Simulation summary

Formula, Symmetry, Theory, Result
C2H2AgClN2S2, "P212121, #19", r2SCAN+rVV10, N–H nearest-neighbor distance 1.03 Å; C–H nearest-neighbor distance 1.08 Å; C–N nearest-neighbor distance 1.29 Å; C–S nearest-neighbor distance 1.69 Å; H–Cl nearest-neighbor distance 2.19 Å; Ag–S nearest-neighbor distance 2.51 Å
Ti2PtC, "R-3m, #166", r2SCAN, Ti–C nearest-neighbor distance 2.10 Å; Ti–Pt nearest-neighbor distance 2.77 Å